Computed values

1. Al4 Pa1 (I4/mmm): r2SCAN, harmonic lowest optical phonon at Γ (negative if imaginary) by r2SCAN 110 cm⁻¹, highest phonon at Γ without the LO shift by r2SCAN 437 cm⁻¹, lowest phonon among the waves that double the cell (negative if imaginary) by r2SCAN 34 cm⁻¹, most imaginary phonon (negative, or 0 if there is none) by r2SCAN 0 cm⁻¹, top of the phonon spectrum by r2SCAN 454 cm⁻¹, mean phonon frequency by r2SCAN 225 cm⁻¹
2. GdOCl (R-3m): harmonic phonons (r2SCAN+rVV10, with PBEsol's Born charges) lowest optical phonon at Γ (negative if imaginary) by r2SCAN 87 cm⁻¹, highest phonon at Γ without the LO shift by r2SCAN 494 cm⁻¹, lowest phonon among the waves that double the cell (negative if imaginary) by r2SCAN 15 cm⁻¹, most imaginary phonon (negative, or 0 if there is none) by r2SCAN 0 cm⁻¹, top of the phonon spectrum by r2SCAN 554 cm⁻¹, mean phonon frequency by r2SCAN 245 cm⁻¹
3. K2Ag2ZrTe4 (C222): r2SCAN+rVV10, harmonic lowest optical phonon at Γ (negative if imaginary) by r2SCAN 33 cm⁻¹, highest phonon at Γ without the LO shift by r2SCAN 232 cm⁻¹, lowest phonon among the waves that double the cell (negative if imaginary) by r2SCAN 16 cm⁻¹, most imaginary phonon (negative, or 0 if there is none) by r2SCAN 0 cm⁻¹, top of the phonon spectrum by r2SCAN 239 cm⁻¹, mean phonon frequency by r2SCAN 101 cm⁻¹
4. Au1 Be55 (P6̄), element: Au: r2SCAN, harmonic lowest optical phonon at Γ (negative if imaginary) by r2SCAN 128 cm⁻¹, highest phonon at Γ without the LO shift by r2SCAN 712 cm⁻¹, lowest phonon among the waves that double the cell (negative if imaginary) by r2SCAN 76 cm⁻¹, most imaginary phonon (negative, or 0 if there is none) by r2SCAN 0 cm⁻¹, top of the phonon spectrum by r2SCAN 714 cm⁻¹, mean phonon frequency by r2SCAN 498 cm⁻¹
5. Ba3 Nd8 O20 Pb1 Pd4 (Pnc2), element: Pb: r2SCAN, harmonic lowest optical phonon at Γ (negative if imaginary) by r2SCAN -19 cm⁻¹, highest phonon at Γ without the LO shift by r2SCAN 683 cm⁻¹, lowest phonon among the waves that double the cell (negative if imaginary) by r2SCAN -14 cm⁻¹, most imaginary phonon (negative, or 0 if there is none) by r2SCAN -19 cm⁻¹, top of the phonon spectrum by r2SCAN 683 cm⁻¹
6. Ba3MgS3Cl2 (P63/mcm): r2SCAN+rVV10, harmonic lowest optical phonon at Γ (negative if imaginary) by r2SCAN 33 cm⁻¹, highest phonon at Γ without the LO shift by r2SCAN 280 cm⁻¹, lowest phonon among the waves that double the cell (negative if imaginary) by r2SCAN 32 cm⁻¹, most imaginary phonon (negative, or 0 if there is none) by r2SCAN 0 cm⁻¹, top of the phonon spectrum by r2SCAN 327 cm⁻¹, mean phonon frequency by r2SCAN 152 cm⁻¹